Computed values

- HZO [Pc, no. 7], tungsten–aluminum defect pair (W_{Hf}–Al_{Zr}), polar orthorhombic phase, Hf and Zr in alternate (001) planes, charge +2, spin 1/2, about C1 symmetry, nucleus: Zr with 7 O at 2.05 to 2.53 Å, 2.53 Å from the atom with the most spin: PBEsol on HSE06 geometries (remark: the isotropic part is numerically unsure by about 3 MHz; the isotropic part lacks core polarization) a_iso(⁹¹Zr) 4.08 MHz
- zirconium silicate [I41/amd, no. 141], nitrogen-on-oxygen substitution, charge +2, spin 1/2, about C1 symmetry, nucleus: Zr with 7 O at 2.02 to 2.45 Å and 1 N at 2.21 Å, 2.21 Å from the atom with the most spin: r²SCAN on HSE06 geometries (remark: a lower, rearranged state exists; the isotropic part is numerically unsure by about 3 MHz; the isotropic part lacks core polarization; in a test radical the isotropic part was over 25% off the all-electron value) a_iso(⁹¹Zr) 6.88 MHz
- monoclinic zirconia [P21/c, no. 14], vanadium-on-zirconium substitution, charge 0, spin 1/2, about C1 symmetry, nucleus: Zr with 7 O at 2.04 to 2.29 Å, 3.15 Å from the atom with the most spin: r²SCAN on HSE06 geometries (remark: hardly checked against measurements for such a metal; the isotropic part is numerically unsure by about 3 MHz; the isotropic part lacks core polarization; in a test radical the isotropic part was over 25% off the all-electron value) a_iso(⁹¹Zr) -13.8 MHz
- alpha-Al2O3 [R-3c], Cl on O's site next to Zr on Al's site, charge 0, spin 1, about C1 symmetry, nucleus: Zr with 5 O at 2.11 to 2.31 Å and 1 Cl at 2.35 Å, part of the defect and with the most spin: r²SCAN on HSE06 geometries (remark: hardly checked against measurements for such a metal; the ground state is unsure; much of the isotropic part may be the PAW potential's error; the isotropic part is numerically unsure by about 3 MHz; the orbital term is left out, and may be large; the isotropic part lacks core polarization; in a test radical the isotropic part was over 25% off the all-electron value) a_iso(⁹¹Zr) 107 MHz
- monoclinic hafnium oxide [P21/c, no. 14], zirconium–silicon defect pair (Zr_{Hf}–Si_{Hf}), charge +1, spin 1/2, about C1 symmetry, nucleus: Zr with 7 O at 2.01 to 2.52 Å, part of the defect, 4.1 Å from the atom with the most spin: PBEsol on HSE06 geometries (remark: the isotropic part is numerically unsure by about 3 MHz; the isotropic part lacks core polarization) a_iso(⁹¹Zr) -0.62 MHz